Simulation summary

- TaVCrRu in P4mm: BEEF-vdW volume 14 Å³ per atom